DFT results

Task: estimate the r2SCAN-D4//ωB97X-D3(BJ) result for the gas-phase addition Mo((CH3)3CN)2Cl2 + HI → Mo((CH3)3CNH)((CH3)3CN)Cl2I (remark: not checked against measurements).
Answer: activation enthalpy at 298 K relative to the separated reactants on the singlet surface -9.4 kJ/mol

Q: What does PBE0-D3(BJ)//ωB97X-D3(BJ) give for the gas-phase ion-pair formation e⁻ + TiCl3(SMe) → TiCl3⁻ + SMe⁺ (rearranged) + e⁻ (remark: not checked against measurements)?
A: The thermochemical reaction threshold ΔE(0 K) is 8.59 eV.